[r²SCAN + SOC] Na2LiTaS4 (P-42m): valence-band spin splitting = 0.00 meV, SOC-induced conduction-band spin splitting = 0.00 meV, spin-splitting strength α in the conduction band = 0.07 eV Å
[HSE06 hybrid DFT] KLi4TlBi2 (P4/mmm): theoretical minimum direct band gap = 0.34 eV, theoretical energy gap including spin-orbit interaction = 0.00 eV
[r2SCAN meta-GGA] VIr2Pd (Ama2): Im ε_inter at ħω = 3 eV = 28, Im ε_inter at ħω = 5 eV = 8.6
[r2SCAN meta-GGA] LaCoAl2 (Cmcm): volume-normalized absorption cross section of a small nanosphere in water (400–700 nm) = 14 μm²/μm³, volume-normalized absorption cross section of a small nanosphere in water (700–1350 nm) = 5.3 μm²/μm³
[r²SCAN+rVV10] CaHfCl6 (P-31c): cohesive energy with SOC = 4.44 eV per atom
[r2SCAN meta-GGA] Ta5W4Ru (P4/mmm), recoil-free γ-ray resonance absorption by ruthenium-99: Ru isomer shift δ (vs. Ru metal) = -0.05 mm/s, Ru quadrupole coupling constant = -0.51 mm/s, V_zz(Ru) = -6.52 ×10²¹ V/m², Ru-site field-gradient asymmetry parameter = 0.00
[r2SCAN meta-GGA] paulmooreite (Pb2As2O5): per-atom electron population of the occupied Pb(6s) states = 1.8, barycentre of the filled part of the Pb 6s band referenced to the valence band edge E_v = -5.74 eV, per-atom electron population of the occupied Pb(6p) states = 1.0, barycentre of the filled part of the Pb 6p band referenced to the valence band edge E_v = -3.07 eV, per-atom electron population of the occupied As(4s) states = 1.3, barycentre of the filled part of the As 4s band referenced to the valence band edge E_v = -7.30 eV
[r2SCAN meta-GGA] NaMg4Pd5 (P4/mmm): real part of the dielectric function at 633 nm = -10, optical dielectric constant (imaginary part, 633 nm) = 12
[r2SCAN meta-GGA] SrPdGa3 (I4mm): shortest Pd–Ga bond length = 2.53 Å, shortest Sr–Ga bond length = 3.28 Å
[r2SCAN meta-GGA] Ba4Ru3TaO12 (R-3m): per-atom electron population of the occupied O(2p) states = 5.0, barycentre of the filled part of the O 2p band referenced to the valence band edge E_v = -4.22 eV
[r2SCAN meta-GGA] Ra3SrCa2W2O12 (R3): theoretical electronic band gap = 3.35 eV
[r2SCAN meta-GGA] La5In2 (Ibam): PDOS(E_F) of lanthanum 5d orbitals per eV per atom of La = 1.01, PDOS(E_F) of lanthanum 4f orbitals per eV per atom of La = 0.095, PDOS(E_F) of indium 5s orbitals per eV per atom of In = 0.024, PDOS(E_F) of indium 5p orbitals per eV per atom of In = 0.29